Simulation summary

Q: What does r2SCAN meta-GGA give for interstitial arsenic (As_{i}) diffusion in BN (#216) (zinc-blende, charge state +5) (remark: In r2SCAN a form with the displaced host atom further from the guest, or the host further rearranged, lies up to 1.0 eV below the lowest compact form)?
A: The migration barrier (in all three dimensions) is 7.20 eV.